DFT results

r2SCAN meta-GGA gives Ca5Pt2Sn (space group I4/mcm) a calculated density of 5.33 g cm⁻³, a decomposition energy ΔE$_{d}$ (compound minus competing phases) of -13 meV per atom, a cohesive energy of 4.00 eV per atom and a N(E$_{F}$) of 0.51 per eV per atom. r2SCAN+rVV10 gives rhombohedral LuAP (space group R3c) a calculated density of 8.39 g cm⁻³, a decomposition energy ΔE$_{d}$ (compound minus competing phases) of 51 meV per atom and a cohesive energy of 6.98 eV per atom. Experiment gives LuAlO3 (perovskite, Pnma) a density of 8.34 g/cm³ (single crystal). r2SCAN meta-GGA gives Na3PO4 (space group P-421c) a calculated density of 2.84 g cm⁻³, a decomposition energy ΔE$_{d}$ (compound minus competing phases) of 36 meV per atom and a cohesive energy of 4.58 eV per atom. r2SCAN meta-GGA gives orthorhombic Ba$_{3}$CaNd$_{8}$Pd$_{4}$O$_{20}$ (space group Fdd2) (NM calculation) a calculated density of 7.26 g cm⁻³.